With DFT (r2SCAN), we obtain for Ta$_2$VW$_3$ in P4/mmm, No. 123 a near-Fermi-level density of states (DOS, window half-width ≈ 0.2 eV) of 0.783 states/eV per atom.
With HSE12s, we obtain for Zr$_3$W$_3$N$_4$(100) in C2, No. 5 (3.9 Å thin film) a near-Fermi-level density of states (DOS, window half-width ≈ 0.2 eV) of 0.479 states/eV per atom.
Calculations on the (110) surface of Ti5In4Ga in P4/mmm (4.1 Å film) with r2SCAN+D3(BJ)-ATM yield a near-Fermi-level density of states (DOS, window half-width ≈ 0.2 eV) of 2.063 states/eV per atom.
Calculations on BaNi$_3$(11$\bar{2}$0) in R$\bar{3}$m, No. 166 (6.1 Å thin film) with DFT-PBEsol yield a near-Fermi-level density of states (DOS, window half-width ≈ 0.2 eV) of 1.228 states/eV per atom, a spin polarisation near the Fermi level of -48.29 % and a maximum local spin moment of 0.521 μ_B.
Calculations on WFe$_2$Ni in I$\bar{4}$m2, No. 119 with PBEsol+SOC yield a near-Fermi-level density of states (DOS, window half-width ≈ 0.2 eV) of 0.724 states/eV per atom, a maximum local spin moment of 1.961 μ_B and a largest magnitude of the atomic orbital moment μ$_L$ of 0.087 μ_B.
Calculations on AlB$_2$(10$\bar{1}$1) in P6/mmm, No. 191 (18.3 Å thin film) with optB88-vdW yield a near-Fermi-level density of states (DOS, window half-width ≈ 0.2 eV) of 0.096 states/eV per atom.
With r2SCAN+SOC, we obtain for PtAg$_5$ in P4/mmm, No. 123 a near-Fermi-level density of states (DOS, window half-width ≈ 0.2 eV) of 0.346 states/eV per atom.
With HSE12, we obtain for Co$_4$Ga$_3$Ge(110) in P4/mmm, No. 123 (10.0 Å thin film) a near-Fermi-level density of states (DOS, window half-width ≈ 0.2 eV) of 0.163 states/eV per atom, a spin polarisation near the Fermi level of 34.38 % and a maximum local spin moment of 1.863 μ_B.